Calculations on Mg₂PbN [R3̄m, rhombohedral] with DFT (r2SCAN) yield a 300 K resistivity of 8-nm-wide square nanowires calculated with the r²SCAN functional of 27.5 μΩ cm.
With DFT (r2SCAN), we obtain for Na₂TaWO₆ [R32, rhombohedral] a 300 K resistivity of 8-nm-wide square nanowires calculated with the r²SCAN functional of 42.2 μΩ cm.
Calculations on Ti5CdB8 [P-6m2] with DFT (r2SCAN) yield a 300 K resistivity of 8-nm-wide square nanowires calculated with the r²SCAN functional of 21.1 μΩ cm.
Calculations on Lu₂BC₂ [I4/mmm, tetragonal] with DFT (r2SCAN) yield a 300 K resistivity of 8-nm-wide square nanowires calculated with the r²SCAN functional of 19.0 μΩ cm.